First-principles data

crystal; symmetry; case; method; remark; result
RhHfAs; P-62m; (10-10) surface plane, 11.4 Å film; DFT (r2SCAN); -; work function φ 3.77 eV
Sc2MgB6; -; thin film exposing the (10-10) face, about 14 Å thick ({11-20} on the underlying hexagonal axes), with Y for the outermost Sc; hybrid DFT (HSE06); doubtful; work function φ 2.90 eV
Mg4Mo3WN8; Imm2; -; SevenNet-0 (machine-learned potential); -; "transverse sound velocity vt of the polycrystalline aggregate 3.536 km s⁻¹; Debye temperature from elastic wave velocities 552.5 K"
SnZnCs2Te4; I-42m; (100) surface plane, 13.5 Å film; DFT (r2SCAN); -; surface energy per unit area 0.19 J/m^2